wurtzite GaN, defect pair of P at the N position and Mn at the Ga position, charge +1, spin 3/2, about Cs symmetry, nucleus: Ga with 3 N at 1.92 to 1.93 Å and 1 P at 2.25 Å, 3.72 Å from the atom with the most spin, mean of 2 alike by PBEsol on HSE06 geometries (remark: the isotropic part lacks core polarization) => ⁶⁹Ga isotropic hyperfine coupling 14.7 MHz, b(⁶⁹Ga) (axial hf term, A∥ = a + 2b) 2.30 MHz
zinc-blende GaP [#216], Si at the P position, charge 0, spin 1/2, about Cs symmetry, nucleus: Ga with 1 Si at 2.36 Å and 3 P at 2.36 to 2.38 Å, 2.36 Å from the atom with the most spin by DD-PBE0 on HSE06 geometries (remark: probably depends on the cell's size; sensitive to the k-mesh; rough, as it's sensitive to the k-mesh; the isotropic part lacks core polarization) => ⁶⁹Ga isotropic hyperfine coupling -30.6 MHz, b(⁶⁹Ga) (axial hf term, A∥ = a + 2b) -0.76 MHz
quartz (SiO2) [#154], defect pair of Ga at the Si position and As at the Si position, charge -1, spin 1/2, about C1 symmetry, nucleus: Ga with 4 O at 1.80 to 1.82 Å, part of the defect, 3.25 Å from the atom with the most spin by PBEsol on HSE06 geometries (remark: this charge is never the stable one; the isotropic part lacks core polarization) => ⁶⁹Ga isotropic hyperfine coupling 83.6 MHz, b(⁶⁹Ga) (axial hf term, A∥ = a + 2b) 3.88 MHz
β-Ga2O3 [C2/m], Mg on Ga's site next to N on O's site, charge +3, spin 1/2, on the O site with 3 Ga at a mean 1.91 Å and the Ga site with 6 O at a mean 2.00 Å, about C1 symmetry, nucleus: Ga with 6 O at 1.89 to 2.25 Å, 3.01 Å from the atom with the most spin by HSE06 (remark: the isotropic part lacks core polarization) => ⁶⁹Ga isotropic hyperfine coupling 7.47 MHz, b(⁶⁹Ga) (axial hf term, A∥ = a + 2b) 1.01 MHz
bixbyite In2O3 [Ia-3], Ga on In's site next to Mg on In's site, charge 0, spin 1/2, on the In site with 6 O at a mean 2.18 Å and the In site with 6 O at a mean 2.19 Å, about C1 symmetry, nucleus: Ga with 6 O at 2.00 to 2.15 Å, part of the defect, 2.15 Å from the atom with the most spin by HSE06 (remark: a lower, rearranged state exists; the isotropic part lacks core polarization) => ⁶⁹Ga isotropic hyperfine coupling -45.5 MHz, b(⁶⁹Ga) (axial hf term, A∥ = a + 2b) -0.63 MHz
4H-SiC [#186], defect pair of H in an interstitial position and Ga at the Si position, 4H polytype, charge -1, spin 1/2, on the quasi-cubic site of Si, about Cs symmetry, nucleus: Ga with 4 C at 1.99 to 2.01 Å, part of the defect, 2.42 Å from the atom with the most spin by HSE06 (remark: this charge is never the stable one; the isotropic part lacks core polarization) => ⁶⁹Ga isotropic hyperfine coupling 74.2 MHz, b(⁶⁹Ga) (axial hf term, A∥ = a + 2b) 3.78 MHz
zinc-blende GaAs, Pd at the Ga position, charge -1, spin 1, about C3v symmetry, nucleus: Ga with 4 As at 2.45 to 2.47 Å, 3.95 Å from the atom with the most spin, mean of 6 alike by DD-PBE0 on HSE06 geometries (remark: the ground state is unsure; sensitive to the k-mesh; the isotropic part lacks core polarization) => ⁶⁹Ga isotropic hyperfine coupling 24.5 MHz, b(⁶⁹Ga) (axial hf term, A∥ = a + 2b) 2.81 MHz
wurtzite AlN [P63mc], Ga on Al's site next to Ge on Al's site, charge 0, spin 1/2, about Cs symmetry, nucleus: Ga with 4 N at 1.93 to 1.98 Å, part of the defect, 3.21 Å from the atom with the most spin by r²SCAN on HSE06 geometries (remark: this charge is never the stable one; rough, as it's sensitive to the k-mesh; the isotropic part lacks core polarization; in a test radical the isotropic part was over 25% off the all-electron value) => ⁶⁹Ga isotropic hyperfine coupling 2.29 MHz, b(⁶⁹Ga) (axial hf term, A∥ = a + 2b) 0.27 MHz
alpha-Al2O3 [R-3c], Ca on Al's site next to Ga on Al's site, charge 0, spin 1/2, about C1 symmetry, nucleus: Ga with 5 O at 1.84 to 2.10 Å, part of the defect, 2.3 Å from the atom with the most spin by DD-PBE0 on HSE06 geometries (remark: the isotropic part lacks core polarization) => ⁶⁹Ga isotropic hyperfine coupling -79.9 MHz, b(⁶⁹Ga) (axial hf term, A∥ = a + 2b) -2.89 MHz